Computed values

We ran r2SCAN on Sr2CdNpO6 in P21/c and found that its m_e* (DOS) is 7.3 m_0, its 300 K effective density of conduction-band states N_C is 4.9e+20 cm⁻³, its energy difference from the first conduction band to the next with the same spin is 0.01 eV, its effective hole mass for density of states calculations is 37 m_0, its effective valence band density of states (300 K) is 5.7e+21 cm⁻³ and its energy separation to the next valence band of the same spin is 0.39 eV.